Computed values

Q: What does DFT (r2SCAN) give for Ba(O2)2 (barium superoxide) (P4_2/mnm, no. 136)?
A: The maximum on-site magnetic moment is 0.32 Bohr magnetons, the saturation magnetization is 0.00 T and the lowest energy among non-FM spin configurations, referenced to FM is -2 meV per magnetic atom.